Calculations on Nb$_2$LiKS$_6$ in No. 146 with LDA yield a formation energy of -1.3 eV/atom.

Calculations on Mg2SnZnO4 in P2/m with TM yield a formation energy of -1.8 eV/atom.

Calculations on Pd$_{12}$V$_2$TiTa in No. 139 with r²SCAN (remark: doubtful: it includes the strain energy of another functional's geometry) yield a formation energy of -0.4 eV/atom.

Calculations on C7H5P in Pc with r2SCAN+rVV10 yield a formation energy of 0.2 eV/atom.

Calculations on Sr2Ca2Sb2Te in I4/mmm with MACE-MPA-0 (machine-learned potential) yield a formation energy of -1.0 eV/atom.

With LDA, we obtain for SnCd$_2$La$_5$ in No. 140 (remark: doubtful: it includes the strain energy of another functional's geometry) a formation energy of -0.4 eV/atom.

Calculations on Pd$_7$Si in No. 225 with PET-OMat-S (machine-learned potential) yield a formation energy of -0.2 eV/atom.

Calculations on Bi$_2$NiRuZr$_2$ in No. 122 with SevenNet-0 (machine-learned potential) yield a formation energy of -0.4 eV/atom.

Calculations on NpSi3 in P4/mmm with r²SCAN yield a formation energy of -0.3 eV/atom.

Calculations on Ni$_5$Nb in No. 216 with MACE-MPA-0 (machine-learned potential) yield a formation energy of -0.2 eV/atom.

With PBEsol, we obtain for Ag$_2$SbScSe$_4$ in No. 40 a formation energy of -0.4 eV/atom.

With PBEsol, we obtain for Zn$_2$Ni$_4$Ti$_3$Hf$_3$ in No. 139 (I4/mmm ordered phase, 100% dissimilar pairs) a formation energy of -0.3 eV/atom.

With LDA, we obtain for PtSnTiTe$_6$ in No. 146 (remark: doubtful: it includes the strain energy of another functional's geometry) a formation energy of -0.3 eV/atom.

With rev-vdW-DF2, we obtain for Mo$_2$WSe$_2$Te$_4$ in No. 156 a formation energy of -0.3 eV/atom.

Calculations on Ga$_2$ZnMg$_6$ in No. 189 with MS1 yield a formation energy of -0.1 eV/atom.

Calculations on Sn$_3$MoS$_8$ in No. 156 with LDA (remark: doubtful: it includes the strain energy of another functional's geometry) yield a formation energy of -0.5 eV/atom.